Calculated properties

| formula | symmetry | case | theory | result |
|---|---|---|---|---|
| CdBe<sub>2</sub>Se<sub>3</sub> | No. 43 | - | DFT-r2SCAN | C<sub>44</sub> 45.5 GPa; C<sub>55</sub> 45.1 GPa; C<sub>66</sub> 25.4 GPa |
| BiGa<sub>2</sub>Al(BO<sub>3</sub>)<sub>4</sub> | No. 5 | at T = 600 K | DFT-r2SCAN | frequency below which phonons contribute 50% of κ<sub>L</sub> in 100 nm grains 98 1/cm; frequency below which phonons contribute 90% of κ<sub>L</sub> in 100 nm grains 299 1/cm |